DFT results

Calculations on the gas-phase abstraction AlH(CH3)2 + CF3 → AlH(CH2)(CH3) + CHF3 with transition-state theory with Eckart tunneling on r2SCAN-D4//ωB97X-D3(BJ) yield a log10(k<sub>∞</sub>/cm³ molecule⁻¹ s⁻¹) at 100 °C of -16.3, a log10(k<sub>∞</sub>/cm³ molecule⁻¹ s⁻¹) at 200 °C of -15.9, a log10(k<sub>∞</sub>/cm³ molecule⁻¹ s⁻¹) at 300 °C of -15.6 and a log10(k<sub>∞</sub>/cm³ molecule⁻¹ s⁻¹) at 400 °C of -15.4.
Calculations on a Hf atom (bonded to 4 N, and to O of the surface) of intact adsorbed Hf(NMe2)4 on clean (0001) surface of hexagonal La<sub>2</sub>O<sub>3</sub> (coverage 0.83 per nm²) with HSE06 ΔSCF on r2SCAN+rVV10 geometries (remark: its lab check passed, but had no case like this; its calibration, in a metal, may not carry over; a little less sure, as it converged slowly; less sure for a transition metal in a compound) yield a Hf 4f7/2 core-level binding energy (CLBE, from the surface's pre-adsorption vacuum level, aligned to one measured peak) of 19.95 eV.
With r2SCAN on r2SCAN+rVV10 geometries, we obtain for the reaction Hf-O + HBr → Hf-Br + H-O of one molecule with one Hf-O bond in amorphous Hf2Si2O5N2 (at one 2.09 Å bond picked as typical, with the attacked Hf bonded to 5 O and 2 N, and the leaving O to 3 Hf at angles of 99° and 132° to the bond) (remark: the same calculation in r2SCAN+rVV10 missed its lab check on reaction energies; a learned potential made the glass; other bonds change too; the search is unsure in glasses with a metal; the molecule splits at another bond first; the attacked bond doesn't fully break) a ΔE<sub>rxn</sub> (vs. free molecule + empty glass, negative = favourable) of 2.20 eV.
Calculations on the Si_Ga defect near the interface of SiO<sub>2</sub> with the polar faces of GaN (3.3 Å into the GaN from interface 1, the Ga face, (0001), of GaN against SiO2, at a site bonded to 4 N) with HSE06 (remark: one site in one model) yield a total spin magnetisation in charge state +1 of 0.00 μ_B, a minimum bond length at the Si atom (Si–N bond), charge state +1 of 1.771 Å and a partial charge of the silicon atom from intrinsic atomic orbitals, charge state +1 of 1.43 e.
Calculations on the reaction Ru(CH2CHCHCH2)(PhEt)* → Ru(CH2CHCHCH2)* + PhEt* on Ru(10-15) precovered with 5.9 NH per nm² (1.69 nm² cell, PhEt: ethylbenzene) with rev-vdW-DF2 (remark: this method missed its lab check on clean surfaces' barriers; the layer rearranges into a higher form than its reference, and a lower one may exist; the barrier may be far too high, as the path may not begin at the reactant's lowest pose; the search may have missed a lower arrangement of the layer) yield a reaction barrier measured from the adsorbed reactant of 0.96 eV.
With r2SCAN, we obtain for an O atom (bonded to 4 Zn; 3.72 Å from the defect) at an O vacancy (charge +2; the missing O was bonded to 1 Ga and 3 Zn; nearest metals Zn at 1.8 Å, Zn at 2.1 Å, Zn at 2.3 Å, Ga at 2.5 Å and Zn at 3.2 Å) in amorphous Ga-Zn oxide (Ga:Zn = 1:5) (remark: not checked against measurements; a learned potential made the glass; without the cell's charged background, about 0.2 eV higher per unit of positive charge; with the core hole its sign may differ) an O 1s XPS binding energy shift (initial-state approximation) referenced to the mean of all O sites in the defect-free film of -0.29 eV and an initial-state chemical shift of the O 1s XPS binding energy from the same atom's defect-free value of -0.05 eV.
With rev-vdW-DF2//r2SCAN+rVV10, we obtain for the reaction O-InCl2* + H2O → O-InCl(OH)* + HCl (co-reactant's ligand exchange; following O-H* + InCl3 → O-InCl2* + HCl; the grafted In is bonded to one O and two OH of the surface) on hydroxyl-terminated β-Ga<sub>2</sub>O<sub>3</sub>(010), 5.8 terminal OH and 5.8 bridging OH per nm² (1.37 nm² cell) (remark: not checked against measurements) an adsorption energy before reaction (negative if bound) of -0.74 eV, an energy of reaction between isolated reactants and isolated products of 0.38 eV, an energy of the adsorbed products relative to the separated reactants, before desorption of 0.03 eV and a product desorption energy of 0.35 eV.
With TASK, we obtain for V_O defect in the interface region of GeO<sub>2</sub> on Ge(001) (0.4 Å into the amorphous GeO2 from interface 1, at a site bonded to 2 Ge) (remark: one site in one model; one charge is only metastable; the same calculation in HSE06 missed its lab check) a thermodynamic charge-state transition energy (+1/0) from the top of the germanium valence band of -0.66 eV, a thermodynamic charge-state transition energy (0/-1) from the top of the germanium valence band of 1.13 eV and a thermodynamic charge-state transition energy (0/-2) from the top of the germanium valence band of 0.85 eV.
With r2SCAN+rVV10, we obtain for initially bare GaN(10-10), after adsorbing 8.1 Cl per nm² (0.99 nm² cell) (remark: a rebuilt layer, which a real surface needn't reach; from a provisional projection) an average ICOHP of the Cl-Ga bonds for added Cl coordinated to 1 Ga of -7.15 eV and an avg. Cl-Ga bond order from ICOBI, added Cl on 1 Ga of 0.91.
Calculations on substitutional tin on the hafnium site next to interstitial hydrogen (Sn<sub>Hf</sub>–H<sub>i</sub>) in monoclinic hafnium dioxide [P2<sub>1</sub>/c] (net spin 0 μB at charge -1 and 1 μB at charge -2, in a metastable form at charge -1) with r2SCAN (remark: one charge is never the lowest (negative U); the pair isn't bound at some charges; the host also self-traps holes; such values missed their lab check) yield a full width at half maximum of the emission band at 0 K for hole capture at charge -2 of 0.58 eV.
With HSE06, we obtain for substitutional platinum on the tin site (Pt<sub>Sn</sub>) in rutile tin(IV) oxide [P4<sub>2</sub>/mnm] (charge +1, spin 1/2, about D2h symmetry, nucleus: Sn with 6 O at 2.06 to 2.07 Å, 4.77 Å from the atom with the most spin, mean of 4 alike) a N↑ − N↓ in the atom's Voronoi cell of 0.000 electrons.
Calculations on a C atom (in CO; bonded to O, and to 3 Pt of the surface) of the adsorbed product of the step Ni(CO)4 → Ni(CO)3* + CO* on uncovered (111) face of platinum (coverage 0.94 per nm²) with RPBE ΔSCF on r2SCAN+rVV10 geometries (remark: not checked against measurements; the program warned about the relaxation's electronic state; the product may have lower forms) yield a C 1s CLS with the bare substrate's work function added, vs. gaseous Ni(CO)<sub>4</sub> (C site bonded to O and Ni) of -2.43 eV.